We ran r2SCAN+rVV10 on rhombohedral Hg$_{2}$In$_{2}$Te(01$\bar{1}$8) (R$\bar{3}$m) and found that its surface energy γ is 0.49 J/m2. When MgZn2-type ScRu$_{2}$(20$\bar{2}$3) is calculated with r2SCAN+rVV10, the surface energy γ is 2.69 J/m2. When triclinic Ba$_{8}$SrCa$_{7}$Mo$_{8}$F$_{56}$(001) (P1) is calculated with r2SCAN+U, the surface energy γ is 0.52 J/m2. When tetragonal NiGaAlO$_{4}$(001) (P4$_{1}$22) is calculated with r2SCAN, the surface energy γ is 1.85 J/m2. When the (110) surface of LaPd3Pt2 (Cmmm) is calculated with r2SCAN, the surface energy γ is 1.59 J/m2. We ran r2SCAN on monoclinic LiTmMo$_{2}$O$_{8}$(100) (P2/c) (alternate slab termination) (remark: perhaps lowered by a distortion) and found that its surface energy γ is 0.57 J/m2. We ran r2SCAN+rVV10 on the (013) surface of K2CuNbSe4 (Fddd) and found that its surface energy γ is 0.28 J/m2. We ran r2SCAN+rVV10 on orthorhombic TaV$_{3}$C$_{2}$(013) (Imma) and found that its surface energy γ is 3.33 J/m2. We ran r2SCAN+rVV10 on orthorhombic TeF$_{4}$(103) (P2$_{1}$2$_{1}$2$_{1}$) and found that its surface energy γ is 0.26 J/m2. When monoclinic LaPO(111) (P2$_{1}$/m) is calculated with r2SCAN, the surface energy γ is 0.65 J/m2. When orthorhombic Pt$_{2}$Cu(001) (Pnma) is calculated with r2SCAN, the surface energy γ is 1.73 J/m2. When cubic ordered Hf$_{0.5}$Zr$_{0.5}$Os(211) (Fm$\bar{3}$m) is calculated with r2SCAN, the surface energy γ is 2.91 J/m2. When cubic CuAl$_{7}$(111) (Fm$\bar{3}$m) is calculated with r2SCAN, the surface energy γ is 0.90 J/m2. We ran r2SCAN on monoclinic Mg$_{8}$In$_{7}$WF$_{40}$(40$\bar{1}$) (C2) and found that its surface energy γ is 0.58 J/m2. When trigonal PdAu$_{2}$Te$_{6}$(11$\bar{2}$0) (P$\bar{3}$1m) is calculated with r2SCAN+rVV10, the surface energy γ is 0.45 J/m2. When cubic Zr$_{3}$PbC(111) (Pm$\bar{3}$m) is calculated with r2SCAN+rVV10, the surface energy γ is 1.83 J/m2. When tetragonal Zn$_{6}$GeSi$_{2}$Se$_{12}$(101) (I$\bar{4}$2m) is calculated with r2SCAN, the surface energy γ is 0.37 J/m2. When tetragonal KSrBiWO$_{6}$(111) (P4$_{2}$/nnm) is calculated with r2SCAN (remark: may be polar), the surface energy γ is 0.92 J/m2. We ran r2SCAN on monoclinic Ca$_{2}$AgSn$_{2}$(10$\bar{1}$) (C2/m) and found that its surface energy γ is 0.76 J/m2. When orthorhombic Ta$_{3}$MoCo$_{2}$(021) (Fmm2) (spin-unpolarized) is calculated with r2SCAN, the surface energy γ is 3.12 J/m2. We ran r2SCAN on orthorhombic NbSi(010) (Cmcm) and found that its surface energy γ is 1.74 J/m2. When the (101) surface of Pd4Te (Fdd2) is calculated with r2SCAN, the surface energy γ is 1.03 J/m2. We ran r2SCAN+rVV10 on monoclinic ordered Sc$_{0.125}$Al$_{0.875}$N(001) (Cm) and found that its surface energy γ is 2.23 J/m2. We ran r2SCAN+rVV10 on pyrochlore Y$_{2}$Hf$_{2}$O$_{7}$(110) (Fd$\bar{3}$m) and found that its surface energy γ is 1.47 J/m2. We ran r2SCAN on D019 MoRh$_{3}$(10$\bar{1}$0) (P6$_{3}$/mmc) and found that its surface energy γ is 2.59 J/m2. When hexagonal La$_{5}$CuPb$_{3}$(10$\bar{1}$2) (P6$_{3}$/mcm) is calculated with r2SCAN (remark: perhaps lowered by a distortion), the surface energy γ is 0.80 J/m2. When the (041) surface of Sr2InN (Cmcm) is calculated with r2SCAN, the surface energy γ is 0.67 J/m2. We ran r2SCAN on rhombohedral Sr$_{3}$Al$_{2}$O$_{6}$(3$\bar{1}$$\bar{2}$1) (R$\bar{3}$) (remark: may be polar) and found that its surface energy γ is 1.21 J/m2. When rhombohedral La$_{3}$Pd$_{4}$(41$\bar{5}$0) (R$\bar{3}$) is calculated with r2SCAN+rVV10, the surface energy γ is 1.22 J/m2. When hexagonal MnFeAl(0001) (P6$_{3}$/mmc) is calculated with r2SCAN (remark: perhaps lowered by a distortion), the surface energy γ is 1.91 J/m2. When orthorhombic Sc$_{5}$Pd$_{2}$Ga$_{5}$(012) (Immm) is calculated with PBEsol, the surface energy γ is 1.40 J/m2. When the (103) surface of HfVTc (Imma) is calculated with r2SCAN, the surface energy γ is 2.89 J/m2.